Simulation summary

According to DFT (r2SCAN), tetragonal Ti4MnIn2Al (space group P4/mmm, No. 123) has an average volume per atom of 17.6 Å³/atom.
At the r2SCAN+rVV10 level, trigonal MgNiGe3As4 (space group P3m1, No. 156) shows an average volume per atom of 21.0 Å³/atom.
At the DFT (r2SCAN) level, hexagonal HfPdGe (space group P-62m, No. 189) shows an average volume per atom of 16.9 Å³/atom.
At the DFT (r2SCAN) level, tetragonal Zn2SnGeP4 (space group I-4, No. 82) shows an average volume per atom of 21.2 Å³/atom.
At the r2SCAN+U level, rhombohedral Fe3AsO6 (space group R-3, No. 148) shows an average volume per atom of 14.3 Å³/atom.
At the r2SCAN+rVV10 level, triclinic W2Te3 (space group P-1, No. 2) shows an average volume per atom of 35.3 Å³/atom.
At the DFT (r2SCAN) level, monoclinic NaTiHg (space group P2_1/m, No. 11) shows an average volume per atom of 22.8 Å³/atom.
According to DFT (r2SCAN), Rh3F4 (space group R3) has an average volume per atom of 12.2 Å³/atom.